Simulation summary

r²SCAN on r²SCAN+rVV10 geometries gives an unsupported orthorhombic TiO2(001) film (α-PbO2 type, Pbcn, 4 cation layers) (indices based on a 4.5 × 5.5 × 4.9 Å unit cell, bare surfaces) (remark: not checked against measurements; these methods wrongly put other TiO2 phases below rutile) a total energy minus that of the bulk rutile (P42/mnm) phase of 476.8 meV per cation and a relative energy of the corresponding bulk phase (bulk rutile, P42/mnm, taken as zero) of -19.5 meV per cation.